Simulation summary

According to transition-state theory on HSE06-D3(BJ)//r2SCAN+rVV10, methoxo(methyl)bis(methylcyclopentadienyl)hafnium adsorbed on bare amorphous HfO2 (1.19 nm² cell) (remark: not checked against measurements; crowded by its periodic images; one patch of a glass that a learned potential made; the adsorbed molecule has a nearly broken bond) has an Arrhenius parameter Ea of molecular desorption at 250 °C of 2.96 eV, a 150 °C rate constant for desorption as the intact molecule, as log10(k/s⁻¹) of -14.9, a 250 °C rate constant for desorption as the intact molecule, as log10(k/s⁻¹) of -8.2, a 350 °C rate constant for desorption as the intact molecule, as log10(k/s⁻¹) of -3.6 and a 450 °C rate constant for desorption as the intact molecule, as log10(k/s⁻¹) of -0.3.